Computed values

Within DFT (PBEsol), the point defect V_Br (q = 0) in hexagonal CsLuAsBr in P-6m2 (32-atom cell) is found to have a mean outward shift of the defect site's first shell of neighbours of 0.003 Å and a largest shift of a host atom of 0.101 Å.

Ni2GeSi in Pmc21 was studied in DFT (PBE), where its lattice constant a equals 3.452 Å, its lattice constant b equals 5.729 Å, its lattice constant c equals 5.250 Å, its density equals 6.977 g/cm³, its mean distance to the nearest neighbour equals 2.317 Å and its shortest distance between two atoms equals 2.289 Å.

tetragonal V2FePd in P4/mmm was studied in DFT (PBE), where its lowest optical phonon at the zone centre (negative if imaginary) equals 65.77 cm⁻¹.

The point defect H_i (q = 0) in wurtzite SiC (48-atom cell, C-rich) was studied in DFT (PBEsol) (remark: doubtful: it includes the strain energy of another functional's geometry), where its defect formation energy equals 2.56 eV.

Within DFT (PBE), the (010) surface plane of orthorhombic PtSi (5.4 Å film) (remark: doubtful: it includes the strain energy of another functional's geometry) is found to have a surface energy of 1.49 J/m².

Within DFT (PBEsol), the (11-20) surface plane of hexagonal PdAg3 in P-6m2 (4.2 Å film) (remark: doubtful) is found to have a density of states within about 0.2 eV of the Fermi level of 0.535 states/eV per atom.

A sheet of SnSSe in Pm (2 layers) was studied in r2SCAN+D3(BJ) (remark: doubtful), where its mean electron mass equals 0.35 electron masses.

tetragonal SnSi2 in I41/amd was studied in PBE0, where its calculated band gap equals 1.32 eV.